First-principles data

An O atom (bonded to 2 In and 2 Zn; 3.39 Å from the defect) at an O vacancy (charge 0; the missing O was bonded to 2 In and 1 Zn; nearest metals In at 1.6 Å, Zn at 1.6 Å, In at 2.1 Å, Zn at 2.9 Å and Zn at 3.2 Å) in amorphous In-Zn oxide (In:Zn = 1:2) was studied in r²SCAN (remark: such values missed their lab check; a learned potential made the glass), where its NQCC C_Q for ¹⁷O equals 1.09 MHz and its electric-field-gradient (EFG) asymmetry η equals 0.82.
An O atom (bonded to 3 Ga; 3.32 Å from the defect) at interstitial H (charge -1; as a hydroxyl; nearest metals Ga at 2.3 Å, Zn at 2.5 Å, Ga at 2.7 Å, Zn at 2.8 Å and Ga at 2.9 Å) in amorphous Ga-Zn mixed oxide with a molar Ga-to-Zn ratio of 2:1 was studied in r²SCAN (remark: such values missed their lab check; a learned potential made the glass; metals trap two of the electrons), where its NQCC C_Q for ¹⁷O equals 5.68 MHz and its electric-field-gradient (EFG) asymmetry η equals 0.50.
An O atom (bonded to 2 Ga and 1 Zn at 1.84 to 1.99 Å) (the higher in coupling of 2 such) in amorphous Ga-Zn mixed oxide with a molar Ga-to-Zn ratio of 1:1 (quenched structure 6, no defects) was studied in r2SCAN with semicore states (remark: such values missed their lab check; a learned potential made the glass), where its NQCC C_Q for ¹⁷O equals 5.26 MHz.
An O atom (neighbours Ga at 1.86 Å (which has 4 O), Ga at 1.94 Å (5 O), Zn at 2.05 Å (4 O), Zn at 2.17 Å (4 O); 2.48 Å from the defect) at an O vacancy holding one H (charge -1; as H on metal; the missing O was bonded to 3 Ga and 1 Zn; nearest metals Ga at 1.5 Å, Ga at 1.8 Å, Zn at 2.2 Å, Ga at 2.4 Å and Zn at 3.4 Å) in amorphous In-Ga-Zn oxide (In:Ga:Zn = 1:4:1) was studied in r²SCAN (remark: such values missed their lab check; a learned potential made the glass; it may ionize in a larger cell; metals trap two of the electrons, and in HSE06 such forms are almost never as stable as charge +1), where its NQCC C_Q for ¹⁷O equals -3.13 MHz and its electric-field-gradient (EFG) asymmetry η equals 0.45.
An O atom (bonded to 4 In; 3.35 Å from the defect) at an O vacancy (charge +2; the missing O was bonded to 2 In and 1 Ga; nearest metals Ga at 2.1 Å, In at 2.5 Å, In at 2.7 Å, In at 3.1 Å and In at 3.2 Å) in amorphous In-Ga mixed oxide with a molar In-to-Ga ratio of 3:1 was studied in r²SCAN (remark: such values missed their lab check; a learned potential made the glass; the sign means little, as η is near 1), where its NQCC C_Q for ¹⁷O equals -1.14 MHz and its electric-field-gradient (EFG) asymmetry η equals 0.91.
Within r²SCAN, an O atom (bonded to 1 In and 2 Ga; 3.20 Å from the defect) at an O vacancy (charge +2; the missing O was bonded to 1 In and 2 Ga; nearest metals Ga at 2.1 Å, In at 2.3 Å, Ga at 2.4 Å, Ga at 3.0 Å and In at 3.5 Å) in amorphous In-Ga mixed oxide with a molar In-to-Ga ratio of 1:1 (remark: such values missed their lab check; a learned potential made the glass) is found to have a NQCC C_Q for ¹⁷O of 5.06 MHz and an electric-field-gradient (EFG) asymmetry η of 0.74.
An O atom (bonded to 2 In and 2 Zn at 1.99 to 2.37 Å) in amorphous In-Zn mixed oxide with a molar In-to-Zn ratio of 2:1 (quenched structure 7, no defects) was studied in LAK on r2SCAN geometries (remark: such values missed their lab check; a learned potential made the glass), where its NQCC C_Q for ¹⁷O equals 3.22 MHz.
An O atom (bonded to 3 In; to 4 In without the defect; 1.62 Å from the defect) at interstitial H (charge +1; as a hydroxyl; nearest metals Zn at 2.4 Å, In at 2.6 Å, In at 2.7 Å, In at 2.8 Å and Zn at 2.8 Å) in amorphous In-Zn oxide (In:Zn = 5:1) was studied in r²SCAN (remark: such values missed their lab check; a learned potential made the glass), where its NQCC C_Q for ¹⁷O equals 3.88 MHz and its electric-field-gradient (EFG) asymmetry η equals 0.46.
An O atom (bonded to 3 Ga; 2.89 Å from the defect) (the lower in coupling of 2 such) at interstitial H (charge -1; as a hydroxyl; nearest metals Ga at 2.5 Å, Ga at 2.6 Å, Ga at 2.9 Å, Ga at 3.2 Å and Ga at 3.2 Å) in amorphous Ga<sub>2</sub>O<sub>3</sub> was studied in LAK on r2SCAN geometries (remark: such values missed their lab check; a learned potential made the glass; it may ionize in a larger cell; metals trap two of the electrons), where its NQCC C_Q for ¹⁷O equals 4.98 MHz.
Within r²SCAN, an O atom (bonded to 1 In and 2 Ga; 3.68 Å from the defect) at an O vacancy (charge 0; the missing O was bonded to 1 In and 2 Ga; nearest metals In at 1.7 Å, Ga at 1.8 Å, Ga at 2.6 Å, Ga at 3.1 Å and In at 3.8 Å) in amorphous 3:2:1 indium-gallium-zinc oxide (remark: such values missed their lab check; a learned potential made the glass) is found to have a NQCC C_Q for ¹⁷O of 5.16 MHz and an electric-field-gradient (EFG) asymmetry η of 0.31.
An O atom (bonded to 3 Ga; 3.90 Å from the defect) at interstitial H (charge +1; as a hydroxyl; nearest metals Zn at 2.3 Å, Zn at 2.4 Å, Zn at 2.5 Å, Ga at 2.8 Å and Zn at 2.8 Å) in amorphous 1:3:6 indium-gallium-zinc oxide was studied in LAK on r2SCAN geometries (remark: such values missed their lab check; a learned potential made the glass), where its NQCC C_Q for ¹⁷O equals 4.15 MHz.
An O atom (bonded to 1 In and 2 Ga; 3.79 Å from the defect) at an O vacancy with one H 3.4 Å away (charge +1; as H on metal; the missing O was bonded to 1 In and 3 Ga; the metals nearest to the vacant site are Ga at 1.8 Å, Ga at 2.0 Å, Ga at 2.2 Å, In at 2.7 Å and Ga at 3.3 Å) in amorphous In-Ga mixed oxide with a molar In-to-Ga ratio of 1:2 was studied in HSE06 on r2SCAN geometries (remark: such values missed their lab check; a learned potential made the glass; the sign means little, as η is near 1), where its NQCC C_Q for ¹⁷O equals -5.07 MHz.